- cassiterite (SnO2), Fe in an interstitial position (Fe_i), q = +2, S = 4/2, without phonon–carrier scattering, orientational average: HSE06 (partly with r2SCAN force constants) + T-matrix and Boltzmann transport (remark: the same calculation in r2SCAN missed its lab check on dopants that give free carriers; the defect's scattering is probably a little low; leaves out scattering by the defect's spin or reorientation) defect density threshold for 10% suppression of κph at T = 300 K 1.7e+19 cm^-3, defect density threshold for 50% suppression of κph at T = 300 K 2.5e+20 cm^-3